- Al5C3N (space group P63/mmc), T = 600 K: DFT-r2SCAN phononic part of the thermal conductivity 8.0 W/m-K, lattice thermal conductivity κ_pure of isotopically pure material 8.0 W/m-K, lattice thermal conductivity including grain-boundary scattering (100 nm grains) 6.7 W/m-K, lattice thermal diffusivity αL 2.4 mm²/s, ρc_v 3.30 MJ/(m³ K), anharmonic phonon line width in % of frequency (heat-capacity-weighted average) 3.9
- Sc3Se2S2 (space group C2/m): DFT-r2SCAN Δa/a (%) per 1% ΔV/V 0.35, percent change in lattice parameter b per 1% change in volume 0.30, per cent change in c-axis length for a unit-cell volume change of 1 per cent 0.38